Simulation summary

Crystal & System & Method & Remark & Trap energy E$_{T}$ − E$_{V}$ for the +1/0 transition, with respect to the a-ZrO$_{2}$ valence band [eV] & E$_{CBM}$(a-ZrO$_{2}$) − ε(+1/0) [eV] & Trap energy E$_{T}$ − E$_{V}$ for the +1/0 transition, with respect to the a-Al$_{2}$O$_{3}$ valence band [eV] & E$_{CBM}$(a-Al$_{2}$O$_{3}$) − ε(+1/0) [eV] & Trap energy E$_{T}$ − E$_{V}$ for the 0/-1 transition, with respect to the a-ZrO$_{2}$ valence band [eV] & E$_{CBM}$(a-ZrO$_{2}$) − ε(0/-1) [eV] \\
\hline
H interstitial near the amorphous ZrO$_{2}$/amorphous Al$_{2}$O$_{3}$ interface & within amorphous Al$_{2}$O$_{3}$, 2.2 Å off interface 1, attached to 1 O in charge state q = +1, to 1 Al in charge state q = -1 & HSE06 hybrid DFT & one site in one model; a metastable level; the H stays a proton, with its electrons on the stack's own atoms; this method missed its lab check & 4.74 & 0.32 & 4.71 & 0.72 & 3.36 & 1.70 \\